DFT results

KNaCeCl6 (Cm, no. 8)
functional: MACE-MPA-0 (machine-learned potential)
ΔHf: -2.07 eV/atom

C4H3N3 (Pc), at 1.5 GPa
functional: HSE06+D3(BJ)
calculated Eg^dir: 5.562 eV

Li2BeSnSe4 (I-4, no. 82), P = 0.5 GPa
functional: r2SCAN meta-GGA
calculated Eg^dir: 2.353 eV

ordered In0.5Ga0.5N (R3m, no. 160)
functional: r2SCAN meta-GGA
lattice constant a: 3.360 angstrom
cell length c: 16.59 angstrom
density ρ: 6.531 g cm⁻³
mean nearest-neighbour distance: 1.997 angstrom
d_min(Ga–first shell): 1.923 angstrom
longest Ga bond length in the first coordination shell: 2.030 angstrom

CsRbCdFeH6 (P3m1)
functional: PET-OMat-S (machine-learned potential)
mean atomic volume: 17.2 Å^3/atom

MnFe2Co2 (Fmm2, no. 42)
functional: DFT (PBEsol)
longest Mn bond length in the first coordination shell: 2.421 angstrom

Pt3PdNi4 (Pmm2)
functional: EAM (force field)
bulk elastic modulus: 207 GPa

In2BiS (P4/mmm, no. 123)
functional: PET-OMat-S (machine-learned potential)
bulk elastic modulus: 50 GPa

Ta2ZnC (R-3m, no. 166), same cell size and shape as Mo2ZnC
functional: r2SCAN meta-GGA
mean nearest-neighbour distance: 2.289 angstrom
average Ta-site bond length (3 nearest neighbors): 2.136 angstrom

Mg2GeSiN4 (I-4)
functional: PET-OMAD-S (machine-learned potential)
bulk elastic modulus: 162 GPa

HfPtS3Te (P3m1, no. 156), uniaxial strain ε = +3% along [0001]
functional: rev-vdW-DF2
mean atomic volume: 23.2 Å^3/atom

TaNb2MoC4 (P1, no. 1), P1 ordering
functional: r2SCAN+SOC
remark: doubtful: it includes the strain energy of another functional's geometry
ΔE relative to the C2/m configuration: -7.971 meV atom⁻¹